Calculated properties

We ran r2SCAN+D3(BJ) on Zr4O4TeS3 (space group I4mm) and found that its directionally averaged hole effective mass (harmonic mean) is 0.554 m_e.
We ran PBEsol+D3(BJ) on S (space group C2/c, monoclinic) and found that its directionally averaged hole effective mass (harmonic mean) is 0.324 m_e.
We ran PBEsol on RbNa2AsO4 (space group I222, orthorhombic) (remark: doubtful) and found that its directionally averaged hole effective mass (harmonic mean) is 3.229 m_e.
When HgSrO2 (space group R-3m, rhombohedral) is calculated with HSE06, the directionally averaged hole effective mass (harmonic mean) is 1.230 m_e.
When CdZn2S2Te (space group P3m1, trigonal) is calculated with WC, the directionally averaged hole effective mass (harmonic mean) is 0.209 m_e.
When double perovskite MgLa2PtO6 is calculated with EV93, the directionally averaged hole effective mass (harmonic mean) is 2.125 m_e.
When Mg3Sc2SiO8 (space group Cm, monoclinic) is calculated with SCAN+rVV10, the directionally averaged hole effective mass (harmonic mean) is 2.174 m_e.
When BeCd3Te3Se (space group R3m) is calculated with PBEsol, the directionally averaged hole effective mass (harmonic mean) is 0.326 m_e, the VRH shear modulus G is 18.18 GPa, the Hill Young's modulus EH is 48.41 GPa, the maximum zone-centre phonon frequency ω_max of the modelled cell is 423.3 cm^-1, the enthalpy of mixing ΔH_mix from the P-43m end members BeCd3Se4 and BeCd3Te4 is 11.57 meV per atom and the Hill-averaged Poisson ratio is 0.332.
We ran r2SCAN on Zn6S2SeTe3 (space group Cm, monoclinic) and found that its directionally averaged hole effective mass (harmonic mean) is 0.279 m_e.
When GeBiSbSe4 (space group Pm) is calculated with rev-vdW-DF2 (remark: doubtful: the gap is so narrow that the bands may be inverted), the directionally averaged hole effective mass (harmonic mean) is 0.271 m_e.
We ran TPSS on HfSn3O8 (space group P2) and found that its directionally averaged hole effective mass (harmonic mean) is 2.364 m_e.
When KRhSeS (space group C2/m, monoclinic) is calculated with r2SCAN, the directionally averaged hole effective mass (harmonic mean) is 1.372 m_e, the VRH shear modulus G is 35.31 GPa, the Hill Young's modulus EH is 89.56 GPa, the enthalpy of mixing ΔH_mix from the P-3m1 end members KRhSe2 and KRhS2 is 10.80 meV per atom, the Hill-averaged Poisson ratio is 0.268 and the longitudinal sound velocity vl (polycrystalline) is 4.788 km s⁻¹.
When BaCaTi2O6 (space group Pmm2) is calculated with HSE06, the directionally averaged hole effective mass (harmonic mean) is 1.203 m_e.
When Mg2ZrTiO6 (space group R3) is calculated with r2SCAN (remark: doubtful), the directionally averaged hole effective mass (harmonic mean) is 3.019 m_e.
We ran r2SCAN on Ti4Mn4Co4Sn3Ge (space group P-43m, cubic) (remark: doubtful: the gap is so narrow that the bands may be inverted) and found that its directionally averaged hole effective mass (harmonic mean) is 0.416 m_e.
We ran r2SCAN on ZrPbO4 (space group I41md) and found that its directionally averaged hole effective mass (harmonic mean) is 1.881 m_e.
We ran LDA on RbKScSbTe4 (space group P2/m, monoclinic) (remark: doubtful) and found that its directionally averaged hole effective mass (harmonic mean) is 0.396 m_e.
When Ti2SnO6 (space group P-31m) is calculated with r2SCAN, the directionally averaged hole effective mass (harmonic mean) is 1.366 m_e.
We ran PBEsol on SrZnO2 (space group R-3m, rhombohedral) and found that its directionally averaged hole effective mass (harmonic mean) is 1.326 m_e, its VRH shear modulus G is 11.28 GPa, its Hill Young's modulus EH is 32.06 GPa, its single-crystal elastic constant C11 is 85.94 GPa and its single-crystal elastic constant C12 is 37.53 GPa.
When Hg2ZnS3 (space group Cmc21, orthorhombic) is calculated with WC (remark: doubtful: the gap is so narrow that the bands may be inverted), the directionally averaged hole effective mass (harmonic mean) is 0.102 m_e.
We ran r2SCAN+D3(BJ) on Ta3NbSn2O12 (space group P1, triclinic) and found that its directionally averaged hole effective mass (harmonic mean) is 1.094 m_e and its enthalpy of mixing ΔH_mix from the C2/c end members Ta2SnO6 and Nb2SnO6 is 0.054 meV per atom.
When Sr6As2PAt3 (space group C2/m) is calculated with PBEsol, the directionally averaged hole effective mass (harmonic mean) is 0.489 m_e, the VRH shear modulus G is 17.75 GPa, the Hill Young's modulus EH is 44.35 GPa, the maximum zone-centre phonon frequency ω_max of the modelled cell is 227.3 cm^-1, the enthalpy of mixing ΔH_mix from the R-3m end members Sr2PAt and Sr2AsAt is 0.443 meV per atom and the Hill-averaged Poisson ratio is 0.249.
We ran r2SCAN on LN-type ZnSnO3 and found that its directionally averaged hole effective mass (harmonic mean) is 2.287 m_e.
We ran LDA on NaSnBr3 (space group Cmc21, orthorhombic) and found that its directionally averaged hole effective mass (harmonic mean) is 1.238 m_e.